Crystal, Symmetry, Method, Average electron effective mass [m_e]
O₆PbPuTi, P3̄1c, r2SCAN, 32.00
Ga₃Li₃O₈Pd, R3̄m, r2SCAN, 0.93
BiLaRb₂Te₄, P2/m, r2SCAN+rVV10, 0.30
BaSe₂Te, P2/m, r2SCAN+rVV10, 0.22
At₅CuLi₄, R3m, r2SCAN+rVV10, 0.22
Mo₂Se₂Te₄W, P3m1, r2SCAN+rVV10, 0.46
CsMo₄O₂₈P₇, P1̄, r2SCAN+U, 46.00
Au₂K₂NpSe₄, C2/m, r2SCAN+rVV10, 5.80